Calculated properties

## ZrS (zirconium monosulfide) [P4/nmm, No. 129], (100) in-plane biaxial strain of +1%
PBEsol results
calculated band gap: 0.00 eV
experimental value: unstrained ZrS (NaCl type, Fm-3m): band gap = 0 eV (a metal, no gap)

## Ba3Si6N2O12 [P-3, No. 147]
r2SCAN results
calculated band gap: 5.33 eV
experimental value: optical gap = 5.25 eV (powder, Tauc plot with exponent 1/2, diffuse reflectance)